First-principles data

When PbTe (Pm-3m) is calculated with r2SCAN+rVV10, the ratio of absorption cross-section to particle volume for a small sphere suspended in water at wavelengths of 400 to 700 nm is 9.1 μm²/μm³ and the ratio of absorption cross-section to particle volume for a small sphere suspended in water at wavelengths of 700 to 1350 nm is 4.3 μm²/μm³.
When NbV₂Rh₃ intermetallic (P4/mmm) is calculated with r2SCAN, the ratio of absorption cross-section to particle volume for a small sphere suspended in water at wavelengths of 400 to 700 nm is 8.5 μm²/μm³ and the ratio of absorption cross-section to particle volume for a small sphere suspended in water at wavelengths of 700 to 1350 nm is 3.5 μm²/μm³.
We ran r2SCAN on Mg₄Ni intermetallic (I4/m) and found that its ratio of absorption cross-section to particle volume for a small sphere suspended in water at wavelengths of 400 to 700 nm is 9.9 μm²/μm³ and its ratio of absorption cross-section to particle volume for a small sphere suspended in water at wavelengths of 700 to 1350 nm is 3.9 μm²/μm³.
When UCoGa intermetallic (P6̄2m) is calculated with r2SCAN, the ratio of absorption cross-section to particle volume for a small sphere suspended in water at wavelengths of 400 to 700 nm is 11 μm²/μm³ and the ratio of absorption cross-section to particle volume for a small sphere suspended in water at wavelengths of 700 to 1350 nm is 3.3 μm²/μm³.
We ran r2SCAN on Ba₂Pd₄GaGe₃ (barium palladium gallium germanide) (P4̄m2) and found that its ratio of absorption cross-section to particle volume for a small sphere suspended in water at wavelengths of 400 to 700 nm is 33 μm²/μm³ and its ratio of absorption cross-section to particle volume for a small sphere suspended in water at wavelengths of 700 to 1350 nm is 4.9 μm²/μm³.
We ran r2SCAN on Hf₂AlGe₄ (hafnium aluminum germanide) (P4̄m2) and found that its ratio of absorption cross-section to particle volume for a small sphere suspended in water at wavelengths of 400 to 700 nm is 11 μm²/μm³ and its ratio of absorption cross-section to particle volume for a small sphere suspended in water at wavelengths of 700 to 1350 nm is 4.4 μm²/μm³.
When EuRa₂TeO₆ (Fm3̄m) is calculated with r2SCAN, the ratio of absorption cross-section to particle volume for a small sphere suspended in water at wavelengths of 400 to 700 nm is 3.0 μm²/μm³ and the ratio of absorption cross-section to particle volume for a small sphere suspended in water at wavelengths of 700 to 1350 nm is 3.9 μm²/μm³.
We ran r2SCAN+rVV10 on LaNiBi₂ intermetallic (P4/nmm) and found that its ratio of absorption cross-section to particle volume for a small sphere suspended in water at wavelengths of 400 to 700 nm is 19 μm²/μm³ and its ratio of absorption cross-section to particle volume for a small sphere suspended in water at wavelengths of 700 to 1350 nm is 6.9 μm²/μm³.
We ran r2SCAN on LaAgSi₂ (lanthanum silver silicide) (P2₁/m) and found that its ratio of absorption cross-section to particle volume for a small sphere suspended in water at wavelengths of 400 to 700 nm is 14 μm²/μm³ and its ratio of absorption cross-section to particle volume for a small sphere suspended in water at wavelengths of 700 to 1350 nm is 4.5 μm²/μm³.
We ran r2SCAN on ordered Ta₂.₅Nb₀.₅W₂ (P4/mmm) and found that its ratio of absorption cross-section to particle volume for a small sphere suspended in water at wavelengths of 400 to 700 nm is 14 μm²/μm³ and its ratio of absorption cross-section to particle volume for a small sphere suspended in water at wavelengths of 700 to 1350 nm is 5.0 μm²/μm³.
We ran r2SCAN on Sr3Rh4Sb4 (Immm) and found that its ratio of absorption cross-section to particle volume for a small sphere suspended in water at wavelengths of 400 to 700 nm is 25 μm²/μm³ and its ratio of absorption cross-section to particle volume for a small sphere suspended in water at wavelengths of 700 to 1350 nm is 6.6 μm²/μm³.
When Nb₁₄MoRh intermetallic (P4/mmm) is calculated with r2SCAN, the ratio of absorption cross-section to particle volume for a small sphere suspended in water at wavelengths of 400 to 700 nm is 12 μm²/μm³ and the ratio of absorption cross-section to particle volume for a small sphere suspended in water at wavelengths of 700 to 1350 nm is 3.5 μm²/μm³.